DFT results

DFT-PBEsol gives Fe8Rh3Pt2Ni3 (No. 38) a net magnetic moment μ of 1.54 μB/atom.

HISS predicts that HfMnAu6 (No. 12) (+3.6% axial strain along [010] at fixed cross-section) has a net magnetic moment μ of 0.59 μB/atom.

BEEF-vdW predicts that MnFePtCo (No. 44) (-3.6% axial strain along [100] at fixed cross-section) has a net magnetic moment μ of 0.00 μB/atom.

PBEsol+SOC gives URhIn (No. 189) (biaxially strained by +1.5% in the (0001) plane, cell otherwise fixed) a net magnetic moment μ of 0.51 μB/atom.

DFT-PBEsol predicts that FeNi5 (No. 65) (+4.5% axial strain along [001] at fixed cross-section) has a net magnetic moment μ of 0.98 μB/atom.

vdW-DF predicts that BaCaMnO4 (No. 107) (uniaxial strain ∥ [001]: +1.5%) has a net magnetic moment μ of 0.00 μB/atom.

DFT (r2SCAN) gives PdNi5 (No. 12) (cell parameters taken from FeNi5) a net magnetic moment μ of 0.65 μB/atom.

hybrid DFT (HSE06) gives Ba2FeTaO6 (No. 225) (120° spiral spin structure) a net magnetic moment μ of 0.02 μB/atom.